Computed values

Compound  Space group  Case  Method  Remark  Result
reaction Ti(CH3)Cl3* + Si* → Ti(CH3)Cl2* + SiCl* on Si-terminated C49-TiSi2(021) (axes a < c < b)  -  -  harmonic transition-state theory on optB88-vdW//rev-vdW-DF2  the same calculation in rev-vdW-DF2 missed its lab check on barriers  log10 of the site-normalized forward rate constant in s⁻¹ at unit coverages, 200 °C 6.0; log10 of the site-normalized forward rate constant in s⁻¹ at unit coverages, 300 °C 7.0; log10 of the site-normalized forward rate constant in s⁻¹ at unit coverages, 400 °C 7.7
Sn-doped 4H-SiC (P6₃mc, 1.56% of C sites substituted, 7.6×10²⁰ cm⁻³)  -  periodic neutral impurity centers of 3m symmetry, hexagonal site with a first shell of 4 Si, pristine r2SCAN lattice vectors, non-SOC calculation  TASK on r2SCAN geometries  not checked against measurements; another form is close in energy, and other methods may prefer it  calculated mean energy of the Sn p level in the gap (above the valence band edge) 0.87 eV; calculated bottom of the Sn p level in the gap (above the valence band edge) 0.64 eV; calculated top of the Sn p level in the gap (above the valence band edge) 1.19 eV; fractional occupation of the Sn p impurity level within the gap 100 %; share on Sn of the Sn p level in the gap 33 %
Ir  Fm-3m  unsupported (111) film with a thickness of 3.11 nm, made, slab of 14 atomic layers, ordered H adlayer (7.8 atoms/nm²) on the top surface  DFT (r2SCAN)  -  Fermi-level DOS normalized per conductor atom 0.980 states/(eV atom)
gas-phase reaction Hf(CH3O)(MeCp)2(CH3) + cyclo[NHSiH2NHSiH2] → Hf(cyclo[NSiH2NHSiH2])(CH3O)(MeCp)2 + CH4  -  second reactant: a molecular model of a silazane ring of two Si; surface modeled: silicon nitride  ωB97X-D3(BJ)  a structure keeps a stray imaginary mode  ΔSr(T = 298 K, P = 1 bar) -44.3 J/(mol K); zero-point energy difference (products minus reactants) 0.3 kJ/mol
WZ GaN(0001) between (0001)-oriented cobalt plates with no voltage across them  -  8 cation planes thick, hcp Co strained to fit the film, abrupt single-domain model  LDA on r2SCAN+rVV10 geometries  the same calculation in r2SCAN+rVV10 missed its lab check; an electrode reconstructed; includes any change in the interface's bonding  n-type Schottky barrier for P away from the electrode relative to P toward it -0.42 eV
brookite-phase TiO2 with 2 of the Ti sites in 8 formula units occupied by Hf  -  one special quasirandom structure, stress-free  DFT-PBEsol  the same calculation in r2SCAN+rVV10 missed its lab check; these methods wrongly put other TiO2 phases below rutile; the brookite cell's phonons weren't tested  total energy with respect to the rutile phase -47.1 meV per formula unit
CH2NH(ads) on W(110)  -  -  optB88-vdW//rev-vdW-DF2  the same calculation in rev-vdW-DF2 missed its lab check  Ead (negative = bound) -2.69 eV; formation energy w.r.t. CH4(g) + NH3(g) + H2(g) -0.34 eV
Al-doped polar orthorhombic (Pca2_1) ZrO2 with Al on 6.25% of cation sites, compensating vacancies on 1.56% and uncompensated vacancies on 3.12% of the O sites  -  zero stress, single Zr30Al2O61 SQS, single domain, axis 1 ∥ long axis, axis 3 ∥ P (fluorite reference)  r2SCAN+rVV10  not checked against measurements  d33 piezoelectric coefficient -2.3 pm/V; d31 piezoelectric coefficient 0.2 pm/V; d32 piezoelectric coefficient -2.6 pm/V; d15 piezoelectric coefficient -1.0 pm/V; d24 piezoelectric coefficient 14.8 pm/V; d33,f of a substrate-clamped film along the c axis -3.17 pm/V